{"compound": "beta-Ga2O3", "system": "C–H defect pair (C_O–H_i), 3-fold Ga-coordinated O site, mean distance 1.91 Å, total magnetic moment 0 μB for q = +1 and 1 μB for q = 0, metastable configuration for q = +1", "method": "HSE06", "remark": "a lower electronic state was found; one charge is never the lowest (negative U); one vibration describes it poorly; from an extrapolated curve; such barriers missed their lab check, and real ones can be far lower", "classical capture barrier from the configuration-coordinate curves (electron capture at charge +1) [eV]": 1.30, "Marcus capture barrier (electron capture at charge +1) [eV]": 0.21}
{"compound": "4H-SiC", "space_group": "P63mc", "system": "Mg on Si's site next to Si on C's site, on the quasi-cubic site of C and the quasi-cubic site of Si, net spin 0 μB at charge 0 and 1 μB at charge -1", "method": "HSE06", "remark": "such barriers missed their lab check, and real ones can be far lower", "classical capture barrier from the configuration-coordinate curves (electron capture at charge 0) [eV]": 1.10, "Marcus capture barrier (electron capture at charge 0) [eV]": 1.19, "classical capture barrier from the configuration-coordinate curves (hole capture at charge -1) [eV]": 1.36, "Marcus capture barrier (hole capture at charge -1) [eV]": 0.86}
{"compound": "cubic ZnS", "system": "substitutional Cu impurity at the Zn site (CuZn), total spin moment of 1 μB in the 0 charge state and 0 μB in the -1 charge state", "method": "HISS", "remark": "from an extrapolated curve; such barriers missed their lab check, and real ones can be far lower", "classical capture barrier from the configuration-coordinate curves (hole capture at charge -1) [eV]": 0.87}
{"compound": "tetragonal SrTiO3", "system": "substitutional Tc impurity at the Ti site (TcTi), total spin moment of 3 μB in the 0 charge state and 2 μB in the -1 charge state", "method": "DD-r2SCAN", "remark": "depends on the cell's size; may include a distortion of the host itself; from an extrapolated curve; such barriers missed their lab check, and real ones can be far lower", "classical capture barrier from the configuration-coordinate curves (electron capture at charge 0) [eV]": 0.06, "Marcus capture barrier (electron capture at charge 0) [eV]": 0.06}